Computed values

Calculations on Rb2Te5 [Cmcm] with r2SCAN+rVV10 yield a magnetic moment of 0.0 μB/atom. With r2SCAN, we obtain for HgAl2Se4 [I-42m, tetragonal] a formation energy of -0.8 eV/atom. With diffusion Monte Carlo on cohesion (with LDA's fixed nodes), we obtain for Cs4BSe2I3 [C2/m, monoclinic] a cohesive energy by diffusion Monte Carlo of 3.21 eV per atom. With an optimally tuned hybrid (PBE-based), we obtain for Li2WO4·H2O [P21, monoclinic] a tuned share of exact exchange at short range of 28.4 % and a spread of the Wannier function that it's tuned on of 1.04 Å².